First-principles data

## the reaction Ru(acac)2(CO)* → Ru(acac)(CO)* + acac* on Ru(10-15), acac: acetylacetonate
rev-vdW-DF2 results
remark: the barrier may be too low, as DFT didn't follow the whole path
length of the breaking Ru-O bond in the transition state: 2.78 Å
abs(ν_imag) at the TS, rigid slab: 58 1/cm
total net Bader charge of the adsorbed species in the TS geometry: -1.41 e
zero-point energy correction to the forward activation energy: -0.01 eV